compound	symmetry	case	theory	remark	result
Ge	Fd-3m	ISF lying in the (111) plane, with 10×10²⁰ free holes per cm³	LDA on r²SCAN geometries	not checked against measurements	fault energy per unit area 67.6 mJ/m²
w-AlN with 8.33% As on the anion sublattice	-	stress-free, Al48N44As4 cell, single domain	LDA	not checked against measurements	elastic constant C11 348 GPa; elastic constant C12 134 GPa; elastic constant C13 97 GPa; elastic constant C33 355 GPa; elastic constant C44 100 GPa
AlAs	F-43m	antiphase domain boundary on (110), after sliding sideways from the ideal structure, repeated every 30 Å	r²SCAN	not checked against measurements	calculated bandgap narrowing 0.582 eV; valence band maximum relative to that of the perfect crystal 0.495 eV; E_CBM − E_CBM(perfect crystal) -0.087 eV
amorphous InGaZnO_x (In/Ga/Zn molar ratio 2/2/1)	-	O atom (bonded to 2 In and 1 Ga; 2.62 Å from the defect) at interstitial H (charge +1; as a hydroxyl; nearest metals Ga at 2.3 Å, Zn at 2.5 Å, Zn at 2.9 Å, In at 3.0 Å and In at 3.1 Å)	r²SCAN	not checked against measurements; a learned potential made the glass; without the cell's charged background, about 0.2 eV higher per unit of positive charge; with the core hole its sign may differ	initial-state O 1s core-level binding energy shift relative to the O average in the defect-free film -0.36 eV; defect-induced initial-state shift in the O 1s binding energy of the same atom 0.06 eV